Q: What does r2SCAN give for Ru at the Σ13 (510)[001] symmetric tilt grain boundary in fcc Cu (substituting for Cu 2.2 Å from the boundary plane, one solute atom per 0.98 nm²) (remark: this method missed its lab check)?
A: The energy change on moving the solute from a substitutional site in bulk Cu to the segregation site is -0.01 eV.